Computed values

According to HLE17, HfCo2Si2 in #139 (+1% biaxial strain in the (110) plane) has an average DOS within approximately ±0.2 eV of the Fermi level of 0.553 states/eV per atom.